First-principles data

Sc2VCo3 in P63/mmc | r2SCAN | average Bader charge of Sc 1.46 e | average Bader charge of V 0.48 e | average Bader charge of Co -1.13 e